Calculated properties

Crystal & Space group & Theory & Remark & Net magnetic moment [μB per atom] \\
\hline
Fe8Ge2Si9 & Cmmm & r2SCAN & - & 0.00 \\
Rb2BeC17 & P-62m & r2SCAN+rVV10 & - & 0.00 \\
Tl2Ti2O7 & Fd-3m & HSE06 & - & 0.00 \\
NbWB2 & I4_1md & r2SCAN & - & 0.00 \\
Sn2O & C2 & r2SCAN+rVV10 & - & 0.00 \\
Mn2AlO2F3 & P2_1 & r2SCAN+U & - & 0.00 \\
MnCoAl & P4mm & r2SCAN & the magnetic order is undecided & 0.00 \\
CoAg6Sn & R-3m & r2SCAN & - & 0.00 \\
AlNbIrTe5 & P1 & r2SCAN+rVV10 & - & 0.00 \\
Si3BN5 & P-62c & r2SCAN & - & 0.00 \\
CaFe10O16 & C2221 & r2SCAN+U & - & 0.37 \\
Ru2IrO7 & Pnma & r2SCAN+rVV10 & - & 0.00 \\
Nb3SbH & P4_2/mmc & r2SCAN & - & 0.00 \\
Ca3MnN3 & Cmcm & r2SCAN & - & 0.00 \\
Cu3AlO6 & R-3m & r2SCAN & - & 0.00 \\
ScMn2Si & C2 & r2SCAN & - & 0.00 \\
Pt3RhO5 & Pm & r2SCAN & - & 0.00 \\
Cu2Pd3Te4 & R-3m & r2SCAN+rVV10 & - & 0.00 \\
LiMnCoSb & F-43m & r2SCAN & - & 1.00 \\
ScMn3Si & P2_1/m & r2SCAN & - & 0.00 \\
BaCoN & Pnma & r2SCAN & - & 0.00 \\
MgAl2S4 & R-3m & r2SCANh & - & 0.00 \\
CuGeO3 & Pbcm & r2SCAN+U & - & 0.00 \\
AgCrVO4 & Pmma & r2SCAN+U & the magnetic order is undecided & 0.00 \\